When IrAgCu3 in Cm (+3.6% biaxial strain in the (001) plane) is calculated with r²SCAN (remark: without LO-TO splitting), the top optical phonon is 244 cm-1.
We ran LDA on Cd1 S4 Te1 Zn4 in R3m, rhombohedral (remark: doubtful: it includes the strain energy of another functional's geometry) and found that its energy of formation is -0.68 eV/atom.